First-principles data

DFT (r2SCAN) gives SrSn₃ [P4mm, tetragonal] a reflectivity at 450 nm of 68 %, a reflectivity at 550 nm of 65 %, a reflectivity at 633 nm of 64 % and a reflectivity at 650 nm of 66 %. DFT (r2SCAN) gives BaIr₆In₁₂ [R3̄m, rhombohedral] a reflectivity at 450 nm of 46 %, a reflectivity at 550 nm of 51 %, a reflectivity at 633 nm of 53 % and a reflectivity at 650 nm of 53 %. DFT (r2SCAN) predicts that Ru₂ZnSi [Fm3̄m, cubic] has a reflectivity at 450 nm of 42 %, a reflectivity at 550 nm of 30 %, a reflectivity at 633 nm of 43 % and a reflectivity at 650 nm of 54 %. DFT (r2SCAN) predicts that Fe2P-type Pt₂Ge has a reflectivity at 450 nm of 56 %, a reflectivity at 550 nm of 59 %, a reflectivity at 633 nm of 59 % and a reflectivity at 650 nm of 59 %. DFT (r2SCAN) predicts that Sc4Pt3Zn [R-3m] has a reflectivity at 450 nm of 24 %, a reflectivity at 550 nm of 42 %, a reflectivity at 633 nm of 58 % and a reflectivity at 650 nm of 60 %. DFT (r2SCAN) gives ScAl [Pbam, orthorhombic] a reflectivity at 450 nm of 55 %, a reflectivity at 550 nm of 55 %, a reflectivity at 633 nm of 56 % and a reflectivity at 650 nm of 56 %. DFT (r2SCAN) gives Ca₂AgZn₃ [Cm, monoclinic] a reflectivity at 450 nm of 64 %, a reflectivity at 550 nm of 70 %, a reflectivity at 633 nm of 69 % and a reflectivity at 650 nm of 68 %. DFT (r2SCAN) predicts that CaCo₂AsP [I4mm, tetragonal] has a reflectivity at 450 nm of 36 %, a reflectivity at 550 nm of 46 %, a reflectivity at 633 nm of 50 % and a reflectivity at 650 nm of 50 %. DFT (r2SCAN) gives LaCu₃In₂ [Cmmm, orthorhombic] a reflectivity at 450 nm of 50 %, a reflectivity at 550 nm of 57 %, a reflectivity at 633 nm of 63 % and a reflectivity at 650 nm of 64 %. DFT (r2SCAN) gives MgGa₂Ge₂ [P3̄m1, trigonal] a reflectivity at 450 nm of 64 %, a reflectivity at 550 nm of 59 %, a reflectivity at 633 nm of 53 % and a reflectivity at 650 nm of 52 %. DFT (r2SCAN) gives SmPtAl [Pnma] a reflectivity at 450 nm of 50 %, a reflectivity at 550 nm of 50 %, a reflectivity at 633 nm of 56 % and a reflectivity at 650 nm of 57 %. DFT (r2SCAN) gives YZnAl [P6₃/mmc, hexagonal] a reflectivity at 450 nm of 36 %, a reflectivity at 550 nm of 42 %, a reflectivity at 633 nm of 51 % and a reflectivity at 650 nm of 53 %. DFT (r2SCAN) gives CuInTiS3 [Cmcm] a reflectivity at 450 nm of 35 %, a reflectivity at 550 nm of 43 %, a reflectivity at 633 nm of 47 % and a reflectivity at 650 nm of 47 %. DFT (r2SCAN) predicts that HfTi₂AuC [P4/mmm, tetragonal] has a reflectivity at 450 nm of 53 %, a reflectivity at 550 nm of 48 %, a reflectivity at 633 nm of 50 % and a reflectivity at 650 nm of 50 %. r2SCAN+rVV10 gives kagome metal CsTi₃Bi₅ a reflectivity at 450 nm of 37 %, a reflectivity at 550 nm of 38 %, a reflectivity at 633 nm of 36 % and a reflectivity at 650 nm of 36 %. DFT (r2SCAN) predicts that Mg₄PdAg₅ [C2/m, monoclinic] has a reflectivity at 450 nm of 64 %, a reflectivity at 550 nm of 69 %, a reflectivity at 633 nm of 86 % and a reflectivity at 650 nm of 88 %. DFT (r2SCAN) predicts that ThScZn₂Ga₂ [P3̄m1, trigonal] has a reflectivity at 450 nm of 48 %, a reflectivity at 550 nm of 53 %, a reflectivity at 633 nm of 58 % and a reflectivity at 650 nm of 58 %. DFT (r2SCAN) gives BaCu₂Zn₃ [Cmcm, orthorhombic] a reflectivity at 450 nm of 51 %, a reflectivity at 550 nm of 63 %, a reflectivity at 633 nm of 66 % and a reflectivity at 650 nm of 67 %. DFT (r2SCAN) gives Ca₂Ni₃PtP₄ [P4̄m2, tetragonal] a reflectivity at 450 nm of 35 %, a reflectivity at 550 nm of 52 %, a reflectivity at 633 nm of 58 % and a reflectivity at 650 nm of 59 %. DFT (r2SCAN) gives MgPd₂ZnAl₂ [P3̄m1, trigonal] a reflectivity at 450 nm of 64 %, a reflectivity at 550 nm of 61 %, a reflectivity at 633 nm of 60 % and a reflectivity at 650 nm of 60 %. DFT (r2SCAN) gives MgNiGa4 [Cmcm] a reflectivity at 450 nm of 68 %, a reflectivity at 550 nm of 71 %, a reflectivity at 633 nm of 70 % and a reflectivity at 650 nm of 70 %. DFT (r2SCAN) predicts that Pd6PtAu5 [Cmmm] has a reflectivity at 450 nm of 54 %, a reflectivity at 550 nm of 61 %, a reflectivity at 633 nm of 65 % and a reflectivity at 650 nm of 66 %. DFT (r2SCAN) gives HfRh₂Si₂ [I4/mmm, tetragonal] a reflectivity at 450 nm of 44 %, a reflectivity at 550 nm of 53 %, a reflectivity at 633 nm of 59 % and a reflectivity at 650 nm of 60 %. DFT (r2SCAN) gives Ca₂PtAu₃Al₄ [P4̄m2, tetragonal] a reflectivity at 450 nm of 64 %, a reflectivity at 550 nm of 64 %, a reflectivity at 633 nm of 69 % and a reflectivity at 650 nm of 71 %. DFT (r2SCAN) gives MgV₂Rh₃ [P4/mmm, tetragonal] a reflectivity at 450 nm of 59 %, a reflectivity at 550 nm of 58 %, a reflectivity at 633 nm of 61 % and a reflectivity at 650 nm of 61 %. DFT (r2SCAN) predicts that Am2O2Se [P-3m1] has a reflectivity at 450 nm of 20 %, a reflectivity at 550 nm of 14 %, a reflectivity at 633 nm of 8 % and a reflectivity at 650 nm of 6 %. DFT (r2SCAN) gives Sc₄PdInGa₂ [R3̄m, rhombohedral] a reflectivity at 450 nm of 46 %, a reflectivity at 550 nm of 47 %, a reflectivity at 633 nm of 47 % and a reflectivity at 650 nm of 48 %. DFT (r2SCAN) gives Pd₂CuBi [Fm3̄m, cubic] a reflectivity at 450 nm of 55 %, a reflectivity at 550 nm of 46 %, a reflectivity at 633 nm of 39 % and a reflectivity at 650 nm of 40 %. DFT (r2SCAN) predicts that TaNbRuRh [I4̄m2, tetragonal] has a reflectivity at 450 nm of 62 %, a reflectivity at 550 nm of 59 %, a reflectivity at 633 nm of 57 % and a reflectivity at 650 nm of 56 %. DFT (r2SCAN) gives FeNiPt4 [Cmmm] a reflectivity at 450 nm of 67 %, a reflectivity at 550 nm of 70 %, a reflectivity at 633 nm of 70 % and a reflectivity at 650 nm of 70 %. DFT (r2SCAN) predicts that Nb₃VRu₂ [Cmmm, orthorhombic] has a reflectivity at 450 nm of 58 %, a reflectivity at 550 nm of 63 %, a reflectivity at 633 nm of 63 % and a reflectivity at 650 nm of 63 %. r2SCAN+U predicts that Sr₂NiO₃Cl [P4/nmm, tetragonal] has a reflectivity at 450 nm of 11 %, a reflectivity at 550 nm of 14 %, a reflectivity at 633 nm of 10 % and a reflectivity at 650 nm of 9 %.